Calculated properties

| Formula | System | Method | Remark | Energy of the substitutional Y above the most stable state of Y there [eV] | Energy of the pair of substitutional Y and a vacancy on Rh sites above the most stable state of Y there [eV] |
|---|---|---|---|---|---|
| Y atom migration along the coincidence-matched Rh(111)/TiN(111) heterointerface with Ti-terminated TiN | periodic interface cell with 16:13 surface cells, 13.9° between the lattices, TiN strain -0.4% × -0.4% | GGA-PBEsol | the same calculation in r2SCAN missed its lab check; an idealized interface | 0.00 | 1.01 |